## V₃C₂ [Cmcm, no. 63], point defect Ti_{V} (4-fold site), 1 in 18
PBEsol results
substitution energy: -0.1 eV

## B5N4P [Imm2], Si substituting for N (site 2 of 2), 1 in 20
r²SCAN+D3(BJ) results
remark: doubtful: it includes the strain energy of another functional's geometry
substitution energy: 7.9 eV

## NaBGeO₄ [I4̄, no. 82], point defect Pb_{Na}, 1 in 8
r²SCAN+rVV10+SOC results
remark: doubtful: it includes the strain energy of another functional's geometry
substitution energy: 5.5 eV

## SrPdSb [I4₁md, no. 109], point defect Na_{Sr}, 1 in 10
PBEsol results
substitution energy: 1.9 eV